Task: estimate the a calculation of effective masses (r2SCAN on HSE06's structure, without spin-orbit coupling) result for ZnGeTeO6 (P312).
Answer: lowest hole effective mass in any crystal direction 1.61 m_e, hole effective mass in the heaviest direction 14.68 m_e, splitting between the top two valence bands at the VBM 0.39 eV, smallest splitting between the lowest and next conduction bands near the conduction band minimum 3.81 eV and smallest separation ΔE_min to the next band for near-edge hole states 0.10 eV

Q: What does r2SCAN+rVV10 give for Zn7Sb2 (R-3m)?
A: The net magnetization is 0.00 μB/atom.

Task: estimate the hybrid DFT (HSE06) result for LuCuSeS (P21/m).
Answer: calculated direct gap Eg^dir 2.41 eV

Q: What does r2SCAN+rVV10 give for LiZnBO3 (P-1)?
A: The low-frequency dielectric constant is 12.4.

Task: estimate the DFT (r2SCAN) result for BaSr2SiO5 (I4/mcm).
Answer: mean atomic volume 14.9 Å^3/atom

Task: estimate the DFT (r2SCAN) result for TiAuAl (P63/mmc).
Answer: crystallographic density Dx 9.19 g/cm3, E_hull (compound itself excluded from the hull) -38 meV per atom, cohesive energy of the solid 4.46 eV atom⁻¹ and total density of states (TDOS) at EF 0.57 per eV per atom

Q: What does DFT (r2SCAN) give for Ac2ZnGeO6 (Fm-3m)?
A: The hole effective mass in the heaviest direction is 1.17 m_e, the splitting between the top two valence bands at the VBM is 0.00 eV, the smallest splitting between the lowest and next conduction bands near the conduction band minimum is 0.77 eV and the smallest separation ΔE_min to the next band for near-edge hole states is 0.00 eV.

Q: What does AMSET (r2SCAN's bands fitted to HSE06's, with spin-orbit coupling) give for ZnICl (P42/nmc) (temperature: 300, bands: hse06, carriers: holes, doping: 19)?
A: The hole mobility at 300 K (AMSET) is 4 cm2/V·s, the AMSET hole mobility along the second-best axis at 300 K is 6 cm2/V·s, the POP share of the total hole scattering rate at 300 K (pure crystal) is 92 %, the hole POP scattering rate at 300 K (undoped crystal) is 283.7 per ps, the AMSET carrier mobility at a p-type doping level of 10¹⁹ cm⁻³ and T = 300 K is 5 cm2/V·s and the AMSET-predicted p-type electrical conductivity at a carrier density of 10¹⁹ cm⁻³ and T = 300 K is 8 S/cm.